When a neutral Ga vacancy (site 2 of 2) in In5Ga2As7 (R3m) (42-atom cell) is calculated with DFT-LDA (remark: doubtful: the moment doesn't fit the electron count, so bands are partly filled on this k-mesh), the total magnetic moment per cell is 1.18 μ_B and the max. atomic spin moment m$_s$ is 0.318 μ_B.
We ran PBEsol+D3(BJ) on a neutral As monovacancy (V$_{As}$) (site 6 of 7) in Ga$_3$Al$_4$As$_7$ (Cm) (28-atom host supercell) (remark: doubtful) and found that its total magnetic moment per cell is 0.460 μ_B and its max. atomic spin moment m$_s$ is 0.049 μ_B.
When Mn at the Sc position (Mn$_{Sc}$) (4-fold site) in Sc$_3$Al$_3$N$_2$O$_6$ (C2/m) (substitution level 1/6) is calculated with r²SCAN, the total magnetic moment per cell is 4 μ_B and the max. atomic spin moment m$_s$ is 3.427 μ_B.
When bismuth at the tantalum position (Bi$_{Ta}$) in VWTa$_{2}$S$_{8}$ (#187) (1 in 6) is calculated with r2SCAN+D3(BJ) (remark: doubtful), the total magnetic moment per cell is 4.824 μ_B.
We ran TM on a neutral F interstitial (F$_{i}$) in K$_4$H$_2$ClBr (P2/m) (32-atom host supercell) and found that its total magnetic moment per cell is 1 μ_B and its max. atomic spin moment m$_s$ is 0.041 μ_B.
When vanadium at the Ge position in Cu$_2$ZnGeTe$_4$ (I$\bar{4}$) (substitution level 1/4) is calculated with GGA-PBEsol, the total magnetic moment per cell is 1.086 μ_B and the max. atomic spin moment m$_s$ is 1.486 μ_B.
We ran r2SCAN+rVV10 on a neutral Fr monovacancy (V$_{Fr}$) in FrCuCl$_3$ (C2/c) (30-atom host supercell) and found that its total magnetic moment per cell is 7 μ_B and its max. atomic spin moment m$_s$ is 0.670 μ_B.
When a neutral O monovacancy (V$_{O}$) (site 3 of 6) in K$_2$Cu$_3$Se$_4$O$_{12}$ (P$\bar{1}$) (42-atom host supercell) is calculated with GGA-PBEsol, the total magnetic moment per cell is 4 μ_B and the max. atomic spin moment m$_s$ is 0.557 μ_B.
We ran rev-vdW-DF2 on Br substituting for Se (site 4 of 4) in InGaSe2 (P3m1) (1 in 16) (remark: doubtful) and found that its total magnetic moment per cell is 0.107 μ_B and its max. atomic spin moment m$_s$ is 0.004 μ_B.
We ran r2SCAN+rVV10 on vanadium at the W position (next to 5 S and 1 Te) in a sheet of W$_2$S$_3$Te (substitution level 1/12) and found that its total magnetic moment per cell is 1 μ_B and its max. atomic spin moment m$_s$ is 0.625 μ_B.
When Ta at the Mg position (Ta$_{Mg}$) (3-fold site) in Mg$_3$BN$_3$ (magnesium boron nitride) (P6$_3$/mmc) (substitution level 1/24) is calculated with GGA-PBEsol (remark: doubtful: the moment doesn't fit the electron count, so bands are partly filled on this k-mesh), the total magnetic moment per cell is 1.25 μ_B and the max. atomic spin moment m$_s$ is 0.404 μ_B.
We ran r2SCAN+rVV10 on Mn substituting for Si in Mg2SiO4 (Cmc21) (1 in 6) and found that its total magnetic moment per cell is 3 μ_B and its max. atomic spin moment m$_s$ is 2.573 μ_B.